DFT results

According to binary-encounter-Bethe (BEB) theory on Hartree-Fock orbitals with an ωB97M-V threshold, gaseous Ag(OH) (name: hydroxosilver) (remark: not checked against measurements; Hartree-Fock's electronic state may differ from DFT's) has a total ionisation cross section σ_ion for 10 eV electrons of 0.0992 Å², a total ionisation cross section σ_ion for 12 eV electrons of 0.471 Å², a total ionisation cross section σ_ion for 15 eV electrons of 1.13 Å², a total ionisation cross section σ_ion for 20 eV electrons of 2.68 Å², a total ionisation cross section σ_ion for 30 eV electrons of 4.82 Å² and a total ionisation cross section σ_ion for 50 eV electrons of 6.72 Å².

At the binary-encounter-Bethe (BEB) theory on Hartree-Fock orbitals with an ωB97M-V threshold level, gaseous AlMe2(StBu) (name: (tert-butanethiolato)dimethylaluminium) (remark: not checked against measurements) shows a total ionisation cross section σ_ion for 10 eV electrons of 0.290 Å², a total ionisation cross section σ_ion for 12 eV electrons of 1.18 Å², a total ionisation cross section σ_ion for 15 eV electrons of 3.34 Å², a total ionisation cross section σ_ion for 20 eV electrons of 8.79 Å², a total ionisation cross section σ_ion for 30 eV electrons of 16.3 Å² and a total ionisation cross section σ_ion for 50 eV electrons of 22.2 Å².